{"formula": "LaMgI5", "sg": "Cmcm", "xc": "r2SCAN+rVV10", "bulk modulus [GPa]": 18}
{"formula": "ZnAlSbTe", "sg": "Pmm2", "xc": "r2SCAN+rVV10", "bulk modulus [GPa]": 53}
{"formula": "tetragonal Th3Ge2", "sg": "No. 127", "xc": "r²SCAN", "bulk modulus [GPa]": 86}
{"formula": "hexagonal La5Ru19Sb12", "sg": "No. 189", "xc": "r²SCAN", "bulk modulus [GPa]": 158}
{"formula": "cryolite-type Na3CuF6", "sg": "P21/c", "xc": "r2SCAN+rVV10", "bulk modulus [GPa]": 58}
{"formula": "monoclinic Ca3Be2Si4", "sg": "No. 12", "xc": "r²SCAN", "bulk modulus [GPa]": 69}
{"formula": "CsSbTeO6", "sg": "Imma", "xc": "r²SCAN", "bulk modulus [GPa]": 131}
{"formula": "monoclinic Ba7Fe7F34", "sg": "No. 12", "xc": "r2SCAN+U", "bulk modulus [GPa]": 57}
{"formula": "tetragonal RaMn2P2", "sg": "No. 139", "xc": "r²SCAN", "bulk modulus [GPa]": 53}
{"formula": "ScGe", "sg": "Pnma", "xc": "r²SCAN", "bulk modulus [GPa]": 98}
{"formula": "cubic Ni2ZnSn", "sg": "No. 225", "xc": "r²SCAN", "bulk modulus [GPa]": 156}
{"formula": "hexagonal DyPt2In", "sg": "No. 194", "xc": "GGA-PBEsol", "bulk modulus [GPa]": 141}
{"formula": "monoclinic K2Cd3GeP4", "sg": "No. 8", "xc": "r²SCAN", "bulk modulus [GPa]": 38}
{"formula": "double perovskite Ba2CaMoO6", "xc": "r²SCAN", "bulk modulus [GPa]": 123}
{"formula": "monoclinic Cs3Au2Br11", "sg": "No. 14", "xc": "r2SCAN+rVV10", "bulk modulus [GPa]": 14}
{"formula": "tetragonal Nb7InGa24", "sg": "No. 123", "xc": "r²SCAN", "bulk modulus [GPa]": 121}
{"formula": "orthorhombic Nb6Si5", "sg": "No. 72", "xc": "r²SCAN", "bulk modulus [GPa]": 197}
{"formula": "Nb2Be3Si", "sg": "Fmmm", "xc": "r²SCAN", "bulk modulus [GPa]": 177}
{"formula": "tetragonal AgCuZnSiTe4", "sg": "No. 82", "xc": "r2SCAN+rVV10", "bulk modulus [GPa]": 55}
{"formula": "orthorhombic YNiGa", "sg": "No. 62", "xc": "r2SCAN+rVV10", "bulk modulus [GPa]": 102}
{"formula": "orthorhombic Mn2Pd5In", "sg": "No. 55", "xc": "r²SCAN", "bulk modulus [GPa]": 149}
{"formula": "rhombohedral Tb2Fe3Al", "sg": "No. 166", "xc": "r²SCAN", "bulk modulus [GPa]": 85}
{"formula": "trigonal HfTi2N3", "sg": "No. 164", "xc": "r²SCAN", "bulk modulus [GPa]": 277}
{"formula": "tetragonal Hf4N5", "sg": "No. 87", "xc": "r²SCAN", "bulk modulus [GPa]": 228}